Calculated properties

HSE06-D3(BJ)//r2SCAN+rVV10 run on SiO₂(101) surface in the α-cristobalite phase with a silanol number of 4.9 OH/nm² (single silanols), etch step (*O)2ZrF2 + HF(g) + H2O(g) → (*O)ZrF3···*OH + H2O(g) (HF adding across the Zr-O back bond, with H2O as the proton's relay; once the site has reacted with 1 HF; Zr in place of the reacting Si atom; the site also has a dative bond to *OH), 1.63 nm² surface cell (remark: r2SCAN+rVV10 missed its lab check on barriers; the product is barely a minimum) finished: reverse activation energy relative to the adsorbed products = 0.05 eV